an As vacancy with added NH near the interface of Al2O3 on cation-terminated In0.5Ga0.5As(001), 2.0 Å into the In0.5Ga0.5As from interface 1, the upper cation-terminated (001) face of In0.5Ga0.5As against Al2O3; HSE06 hybrid DFT (remark: one site in one model; shallow levels aren't counted); sole stable charge state within the In₀.₅Ga₀.₅As band gap 1 e